DFT results

crystal  space group  case  method  remark  result
TmCo2B2C  I4/mmm  (100) surface, 6.9 Å film  PET-OMat-S (machine-learned potential)  -  specific surface energy 2.21 J m⁻²
Au2Sb  P63/mmc, no. 194  (11-20) face, 4.2-Å-thick slab  HSE06  -  calculated band gap 0.00 eV
potassium nitride  P63/mcm, no. 193  N-site P (PN), dopant: P, 16.7%  PBEsol  -  density of states within about 0.4 eV of the Fermi energy 0.791 states/eV per atom
InNiNb4C2  P-6m2, no. 187  (11-20) face, 6.2-Å-thick slab  r2SCAN  -  density of states within about 0.2 eV of the Fermi energy 0.620 states/eV per atom
CuPdBa2P2  P-6m2, no. 187  -  PBEsol  doubtful  density of states within about 0.4 eV of the Fermi energy 0.343 states/eV per atom
Ti2WNbO8  Cmm2, no. 35  neutral O-site vacancy (VO) (site 4 of 4), 24 atoms per supercell, pure elements as reference  PBEsol  -  energy of formation 5.49 eV
Ni6In2Sn3Sb  Pmm2  -  LDA  -  density of states within about 0.4 eV of the Fermi energy 0.554 states/eV per atom
Ta3BaK2O9  P-3m1, no. 164  neutral K-site vacancy (VK), 30 atoms per supercell  LDA  -  density of states within about 0.4 eV of the Fermi energy 0.119 states/eV per atom
YKO2  P63/mmc, no. 194  (11-20) face, 3.4-Å-thick slab  PBEsol  -  ionization potential (IP) 3.86 eV
GaAg2Ca  Pnma, no. 62  (100) face, 11.6-Å-thick slab  PBEsol  doubtful  density of states within about 0.2 eV of the Fermi energy 0.397 states/eV per atom
neptunium  P4/nmm, no. 129  (100) face, 4.6-Å-thick slab  r2SCAN  -  average distance from each atom to its closest neighbor 2.369 Å; film thickness t from the outermost nuclear positions 2.385 Å; separation of the closest pair of atoms 2.369 Å
Sn2Co3Ti2  R3m, no. 160  Co-site Al (AlCo) (site 2 of 3), sublattice concentration 1/12  r2SCAN  -  substitution energy E_sub 0.92 eV
SrRbSb  P4/nmm, no. 129  -  HSE06  -  calculated band gap 1.76 eV
manganese tungstate  P-1, no. 2  Mn-site Cr (CrMn), sublattice concentration 1/6  HSE06  -  substitution energy E_sub -0.83 eV
Pd2P  Fm-3m, no. 225  -  PBEsol  -  bulk modulus K 183 GPa
W3MoC4  P-6m2  (11-20) surface, 7.2 Å film  rev-vdW-DF2  doubtful  density of states within about 0.2 eV of the Fermi energy 0.388 states/eV per atom